Computed values

Calculations on the removal of one surface atom as SiF4(g) on initially bare Si(111), with adatoms and rest atoms (2×2), after adsorbing 15.6 F per nm² (1.53 nm² cell) with RPBE//r²SCAN+rVV10 (remark: not checked against measurements; a rebuilt layer, which a real surface needn't reach; an upper bound) yield a removal energy (at the easiest site found, with any ligands taken from the surface) of 1.24 eV. Calculations on the vacancy-P pair (V_N–P_N) in wurtzite gallium(III) nitride (net spin moment: 0 μB for charge +3, 1 μB for charge +2) with DD-r²SCAN (remark: one charge is never the lowest (negative U); such values missed their lab check) yield a vertical emission energy if radiative (electron capture at charge +3) of 2.04 eV and a vertical photoionization energy (hole release from charge +3) of 1.65 eV. Calculations on a substitutional Al impurity at the La site in hexagonal lanthana (charge +1, C1 but nearly Cs symmetry, local vibrational mode: the 2nd highest of 4) with r2SCAN meta-GGA (remark: its lab check passed, but had no case like this) yield a harmonic wavenumber of 668 cm-1. Calculations on the recoil ejection of Al from the surface of adsorbate-free AlN(10-10) (T = 0 K, cell area A = 0.93 nm², outward recoil ⊥ surface, Al bound to 4 substrate N atoms, height −0.76 Å relative to the topmost atom) with RPBE on r²SCAN geometries (remark: not checked against measurements) yield a frozen-atom removal energy (to take neutral Al far away with every atom frozen) of 12.57 eV. With HSE06 on r²SCAN geometries, we obtain for a Zn atom (bonded to 4 O at 1.89 to 2.00 Å) in amorphous Ga-Zn oxide (Ga:Zn = 1:1) (defect-free, quenched sample 8) (remark: such values missed their lab check; a learned potential made the glass) a quadrupole coupling C_Q of ⁶⁷Zn of -18.5 MHz. With CCSD(T) with measured sublimation enthalpies and rev-vdW-DF2's formation energy of the solid, we obtain for the reaction 2 NiCp2(g) + 13/4 [AlH(CH3)2]2(g) → Ni2Al3(s) + 7/2 Al(CH3)3(g) + 4 CpH(g) + 5/2 CH4(g) a reaction enthalpy at 298 K of -2.78 eV. Calculations on a short-circuited TaN(111)/Hf₀.₅Zr₀.₅O₂(001)/TaN(111) capacitor with a polar Pca2_1 film and Ta-terminated electrodes (8 cation planes thick, ordered alloy, rock-salt TaN strained to fit the film, abrupt single-domain model, polarization counted from cubic fluorite, with 1/2 O added and 1/2 H added for each outermost cation at its top interface, polarized toward the top interface, planes counted from the interface that the polarization points away from) with r²SCAN+rVV10 (remark: not checked against measurements; an electrode reconstructed) yield an out-of-plane polar cation-anion offset in cation plane 8 of 0.33 Å. With rev-vdW-DF2//r²SCAN+rVV10, we obtain for the reaction Si-N-H* + Ti(NMe2)4 → Si-N-Ti(NMe2)3* + HNMe2 (next cycle's ligand exchange; following N-H* + SiCl4 → N-SiCl3* + HCl and then N-SiCl3* + NH3 → N-SiCl2(NH2)* + HCl and then N-SiCl2(NH2)* + NH3 → N-SiCl(NH2)2* + HCl and then N-SiCl(NH2)2* + NH3 → N-Si(NH2)3* + HCl; the grafted Si is bonded to one NH of the surface) on β-phase Si₃N₄(0001) at coverages of 6.0 NH₂ nm⁻² and 6.0 NH nm⁻² (periodic cell with a 1.50 nm² cross section) (remark: r2SCAN+rVV10 missed its lab check on barriers) an activation barrier (from the adsorbed state) of 0.66 eV, a transition-state energy (relative to the separated reactants) of 0.04 eV and a reverse barrier (from the adsorbed products) of 0.27 eV. With HSE06 hybrid DFT, we obtain for the H-N pair (Hᵢ–N_B) in h-boron nitride (P6₃/mmc) (at the experimental lattice constant, q = 0, point group Cs) a bond length H-N (at the defect) of 1.002 Å, a distance H···N (to the nearest acceptor that the defect's H faces) of 1.99 Å and a mean distance from N to 2 N neighbours (for the defect's N) of 1.403 Å. Calculations on interstitial H in zincblende zinc(II) selenide (charge state -1) with r2SCAN meta-GGA yield a Bader charge of Zn (mean over 2 atoms 1.8 Å from the defect's centre) of 0.83 e, a Bader charge of Zn (mean over 2 atoms 2.5 Å from the defect's centre) of 0.82 e, a Bader charge of Se (mean over 5 atoms 2.9 Å from the defect's centre) of -0.80 e, a Bader charge of Se (one atom 3.0 Å from the defect's centre) of -0.80 e, a Bader charge of Se (one atom 4.6 Å from the defect's centre) of -0.80 e and a Bader charge of Se (one atom 4.7 Å from the defect's centre) of -0.80 e. Calculations on interstitial B at the coincidence interface of C54 TiSi2(001) with Si-terminated 3C-SiC(111) (one solute in every 0.59 nm², 3:7 surface cells coincident, 10.7° twist, SiC lattice strained by 1.6% and 1%, axes ordered from a (shortest) to c (longest)) with DFT (PBEsol) (remark: the same calculation in r2SCAN missed its lab check; an idealized interface, with no sites tried inside the SiC; may depend strongly on the coverage; a lower, rearranged form isn't counted) yield a Rice-Wang change in the work of separation per solute atom (negative if embrittling) (solute on the TiSi2 fracture surface) of -0.63 eV. With B3LYP-D4/C-PCM, we obtain for the MoO₃ model cluster MoO₂(OH)-OMoO₂OH at the first transition state of its molybdenum–oxygen bond cleavage by H₃PO₄ in aqueous medium (4 further explicit waters, etchant at 1 mol/L, a path on which the metal first binds the new group; at this point: Mo-O forms) a Mo-O distance (bond to the leaving group) of 1.848 Å, a magnitude of the imaginary frequency of 75 cm-1, a Mo-O distance (forming bond) of 3.058 Å and an angle between the forming bond and the bond to the leaving group of 80 degrees.